DFT results

Formula  System  Method  Remark  Average rate of phonon scattering by defects at 2 THz from bond-stiffness changes alone [ns⁻¹]  Average rate of phonon scattering by defects at 3 THz from bond-stiffness changes alone [ns⁻¹]  Average rate of phonon scattering by defects at 4 THz from bond-stiffness changes alone [ns⁻¹]  Average rate of phonon scattering by defects at 6 THz from bond-stiffness changes alone [ns⁻¹]  Average rate of phonon scattering by defects at 8 THz from bond-stiffness changes alone [ns⁻¹]  Average rate of phonon scattering by defects at 12 THz from bond-stiffness changes alone [ns⁻¹]
3C-silicon carbide  Si-site Zr, neutral, defect concentration 1 × 10²⁰ cm⁻³  r2SCAN + T-matrix and Boltzmann transport  this method missed its lab check  0.25  1.4  5.7  74  150  32